Calculated properties

Q: What does vdW-DF-cx give for cubic Mo$_{3}$Al (#225) (on the lattice of Fe3Al)?
A: The near-Fermi-level density of states (DOS, window half-width ≈ 0.2 eV) is 0.519 states/eV per atom and the Fermi-surface average of v$_{F}$ is 6.357 10⁵ m/s.

Q: What does r2SCAN+D3(BJ) give for trigonal Sn$_{2}$Ta$_{2}$SSe$_{7}$ (#156) (+1.6% biaxial strain in the (0001) plane)?
A: The a-axis lattice constant is 3.706 Å, the lattice parameter c is 24.57 Å, the mass density is 6.728 g/cm3, the mean nearest-neighbour distance is 2.641 Å, the minimum first-shell distance around Se is 2.635 Å and the maximum distance from Se to its first-shell neighbors is 2.681 Å.

Task: estimate the r²SCAN result for tetragonal Cr$_{8}$Ru (#139) (+3% biaxial strain in the (001) plane).
Answer: out-of-plane strain normal to (001) -1.841 %

Q: What does r²SCAN give for rhombohedral Fe$_{4}$ZnGa$_{3}$ (#166)?
A: The near-Fermi-level density of states (DOS, window half-width ≈ 0.2 eV) is 0.664 states/eV per atom, the spin polarization near E$_{F}$ is -62.62 % and the highest spin moment of any atom is 2.644 μB.

Task: estimate the vdW-DF-cx result for triclinic C$_{6}$H$_{22}$Br$_{4}$N$_{2}$Sn (#2) (at 2 GPa).
Answer: calculated direct band gap 4.176 eV

Q: What does HSE12 give for FeCo4Ni8 (C2/m) (at 8 GPa)?
A: The near-Fermi-level density of states (DOS, window half-width ≈ 0.4 eV) is 0.283 states/eV per atom, the spin polarization near E$_{F}$ is -33.00 % and the highest spin moment of any atom is 3.356 μB.

Task: estimate the GW (G₀W₀@r2SCAN) result for hexagonal KPbGeO$_{3}$F (#187).
Answer: calculated direct band gap 5.198 eV

Q: What does r²SCAN give for tetragonal NbSnAs (#129)?
A: The average volume per atom is 20.0 Å³/atom.

Q: What does MACE-MPA-0 (machine-learned potential) give for rhombohedral LaAsO$_{3}$ (#160)?
A: The bulk modulus B$_{0}$ is 48 GPa.

Task: estimate the HSE06 result for tetragonal Rb$_{2}$GeBr$_{2}$I$_{2}$ (#139) (+1% biaxial strain in the (001) plane).
Answer: calculated direct band gap 1.831 eV, orientationally averaged effective hole mass (harmonic average) 0.228 m0, strain energy 1.009 meV per atom and average of the two in-plane principal stresses (tension taken as positive) 0.384 GPa

Q: What does HISS give for orthorhombic lanthanum monogermanide (#63)?
A: The average volume per atom is 26.9 Å³/atom.

Task: estimate the r²SCAN result for orthorhombic InB$_{6}$N$_{4}$As$_{3}$ (#44) (-0.8% biaxial strain in the (010) plane).
Answer: maximum distance from In to its first-shell neighbors 2.126 Å and out-of-plane strain normal to (010) 0.364 %

Task: estimate the WC result for trigonal ZrTiVN$_{3}$ (#164) (P-3m1 order with 33% unlike pairs) (remark: doubtful: it includes the strain energy of another functional's geometry).
Answer: E − E(P3m1 ordering) -2.546 meV per atom

Q: What does PET-OMat-S (machine-learned potential) give for Cu3NbS3Se (R3m)?
A: The E$_{form}$ is -0.59 eV/atom.

Q: What does GW (G₀W₀@r2SCAN) give for TlVF8 (Amm2) (-1% uniaxial strain along [001])?
A: The calculated direct band gap is 4.916 eV.

Q: What does MS-B86bl give for tetragonal HgFeC$_{4}$N$_{4}$S$_{4}$ (#82) (remark: doubtful: it includes the strain energy of another functional's geometry)?
A: The E$_{form}$ is 0.25 eV/atom.